4H-SiC, C_Si-Fᵢ pair, on the hexagonal site of Si, net spin 1 μB at charge 0 and 0 μB at charge -1, in a metastable form at charge -1; HISS (remark: one charge is never the lowest (negative U); the pair isn't bound at some charges; such barriers missed their lab check, and real ones can be far lower); classical thermal barrier for electron capture from the 1D configuration-coordinate model, starting charge state 0 0.04 eV; Marcus barrier for conduction-band electron capture by the 0 charge state 0.06 eV; ΔEb for h⁺ capture (Marcus), initial charge state -1 1.93 eV
wurtzite AlN [P63mc], Pt on Al's site, net spin 2 μB at charge -1 and 1 μB at charge -2; DD-r2SCAN (remark: from an extrapolated curve; such barriers missed their lab check, and real ones can be far lower); classical thermal barrier for electron capture from the 1D configuration-coordinate model, starting charge state -1 2.48 eV
alpha-Al₂O₃, Mg_Al-Hᵢ pair, net spin 1 μB at charge -1 and 0 μB at charge -2, in a metastable form at charge -1; HISS (remark: one charge is never the lowest (negative U); the pair isn't bound at some charges; such barriers missed their lab check, and real ones can be far lower); classical thermal barrier for electron capture from the 1D configuration-coordinate model, starting charge state -1 0.08 eV; Marcus barrier for conduction-band electron capture by the -1 charge state 0.06 eV; ΔEb for h⁺ capture (Marcus), initial charge state -2 0.93 eV
beta-Ga₂O₃, N_O-Hᵢ pair, on the O site with 3 Ga neighbours at a mean 1.87 Å, net spin 0 μB at charge +2 and 1 μB at charge +1, in a metastable form at charge +1; HSE06 (remark: a lower electronic state was found; one charge is never the lowest (negative U); the pair isn't bound at some charges; from an extrapolated curve; such barriers missed their lab check, and real ones can be far lower); classical thermal barrier for electron capture from the 1D configuration-coordinate model, starting charge state +2 0.14 eV; Marcus barrier for conduction-band electron capture by the +2 charge state 0.01 eV
wurtzite GaN [P63mc], Be on Ga's site next to a vacancy of Ga, net spin 2 μB at charge 0 and 3 μB at charge -1; HSE06 (remark: the same atoms are lower as another defect; may be a broken-symmetry spin state; the spin is unsure; the carrier's state changes on the way, so the curve is extrapolated; the carrier changes its orbital on the way; from an extrapolated curve; such barriers missed their lab check, and real ones can be far lower); classical thermal barrier for electron capture from the 1D configuration-coordinate model, starting charge state 0 2.01 eV